With harmonic transition-state theory on rev-vdW-DF2, we obtain for CH3CH(CH3)OH* → CH3CH(CH2)OH* + H* on Ru(0001) precovered with 5.9 CH3/nm² (1.02 nm² cell) (remark: this method missed its lab check on clean surfaces' barriers; may be too fast, as any rise to the separated fragments isn't counted) a log10 of the forward rate constant in s⁻¹ at 200 °C of 3.7, a log10 of the forward rate constant in s⁻¹ at 300 °C of 5.2 and a log10 of the forward rate constant in s⁻¹ at 400 °C of 6.2.
Calculations on AlH(CH3)2* → AlH(CH3)* + CH3* on Al/Ni-terminated NiAl(110) with 22.4 Ni/nm² preadsorbed (0.94 nm² cell) with harmonic transition-state theory on optB88-vdW//rev-vdW-DF2 (remark: the same calculation in rev-vdW-DF2 missed its lab check on clean surfaces' barriers; the surface itself rearranges; the program warned about an electronic state; the layer rearranges into a higher form than its reference, and a lower one may exist; an adsorbed state may be short-lived; it may split as it lands) yield a log10 of the forward rate constant in s⁻¹ at 200 °C of 8.8, a log10 of the forward rate constant in s⁻¹ at 300 °C of 9.5 and a log10 of the forward rate constant in s⁻¹ at 400 °C of 10.1.
Calculations on the decomposition of adsorbed Rh(Me-amd)(CO)2 into Rh(CH3NC(CH3)NCH2)(CO)2* plus H* on rhodium ((111) facet) preloaded with 10.2 Si per square nanometre (1.57 nm² cell, Me-amd: N,N'-dimethylacetamidinate) with harmonic transition-state theory on RPBE//rev-vdW-DF2 (remark: the surface itself rearranges; may be too fast, as any rise to the separated fragments isn't counted) yield a log10 of the forward rate constant in s⁻¹ at 200 °C of -2.2, a log10 of the forward rate constant in s⁻¹ at 300 °C of 0.4 and a log10 of the forward rate constant in s⁻¹ at 400 °C of 2.3.
With harmonic transition-state theory on rev-vdW-DF2, we obtain for the conversion of adsorbed RuCl4 and adsorbed AlCl3 into adsorbed AlCl4 and adsorbed RuCl3 on Al/Ru-terminated RuAl(110) (remark: this method missed its lab check on barriers; close to its periodic image, so may depend on the cell's size; only an estimate, as no saddle converged; further bonds break past the saddle) a log10 of the forward rate constant in s⁻¹ at 200 °C, per site at unit coverages of 4.5, a log10 of the forward rate constant in s⁻¹ at 300 °C, per site at unit coverages of 6.2, a log10 of the forward rate constant in s⁻¹ at 400 °C, per site at unit coverages of 7.4 and a log10 of the reverse rate constant in s⁻¹ at 300 °C, per site at unit coverages of 13.1.
Calculations on the reaction Ir(MeCp)(chd)* → Ir(chd)* + (MeCp)* on Ir(100) (chd: 1,3-cyclohexadiene) with harmonic transition-state theory on r²SCAN+rVV10//rev-vdW-DF2 (remark: the same calculation in rev-vdW-DF2 missed its lab check on barriers; an adsorbate's ring lies on the surface, and has nearly left its metal) yield a log10 of the forward rate constant in s⁻¹ at 200 °C of 6.6, a log10 of the forward rate constant in s⁻¹ at 300 °C of 7.8 and a log10 of the forward rate constant in s⁻¹ at 400 °C of 8.7.
Calculations on *SiH3SiH2SiH2 decomposition to *SiH3SiH2 + *SiH2 over the Ni/Si-terminated (010) facet of NiSi (lattice constants b < a < c) with harmonic transition-state theory on optB88-vdW//rev-vdW-DF2 (remark: the same calculation in rev-vdW-DF2 missed its lab check on barriers; an adsorbate has partly split; the barrier may be far too high, as the path may not begin at the reactant's lowest pose) yield a log10 of the forward rate constant in s⁻¹ at 200 °C of 5.1, a log10 of the forward rate constant in s⁻¹ at 300 °C of 6.5 and a log10 of the forward rate constant in s⁻¹ at 400 °C of 7.5.
With harmonic transition-state theory on optB88-vdW//rev-vdW-DF2, we obtain for the reaction (CH3)3CNH2* + O* → CH3C(CH2)(CH3)NH2* + OH* on Mo(110) precovered with 10.7 O per nm² (1.12 nm² cell) (remark: the same calculation in rev-vdW-DF2 missed its lab check on clean surfaces' barriers; the layer has a lower arrangement that the search missed; the layer rearranges into a higher form than its reference, and a lower one may exist; may be too fast, as any rise to the separated fragments isn't counted) a log10 of the forward rate constant in s⁻¹ at 200 °C, per site at unit coverages of -3.8, a log10 of the forward rate constant in s⁻¹ at 300 °C, per site at unit coverages of -1.0 and a log10 of the forward rate constant in s⁻¹ at 400 °C, per site at unit coverages of 0.9.